- hydroxylated α-Al2O3(0001), with 15.3 bridging OH per nm², ordered monolayer of the aminosilane C15H35NOSi (O-H* + R-SiMe2(NMe2) → O-SiMe2R* + HNMe2, R = 11-hydroxyundecyl), 2.04 molecules per nm², 2 per cell: r2SCAN+rVV10 on rev-vdW-DF2 geometries (remark: not checked against measurements) ΔE$_{rxn}$ per molecule (vs uncoated surface + gas, negative if favourable) -1.18 eV